DFT results

We ran LC-ωPBE-D3(BJ)/SMD//B3LYP-D4 on the aqueous cleavage of the Ge-Ge bond of Ge(OH)-Ge at a corner of a ten-atom cage cut from germanium and capped with H, as on a (111) face (a cluster model of germanium) by water (extra explicit H2O: 3, medium: pure water, mechanism: associative) (remark: this method missed its lab check; no saddle was found, so a constrained structure stands in for it; in ωB97M-V/SMD it lies below a neighboring minimum, so is no barrier from that side) and found that its free energy of the Ge–Ge cleavage transition state TS2 at 25 °C relative to the reactants at infinite separation is 158.1 kJ/mol.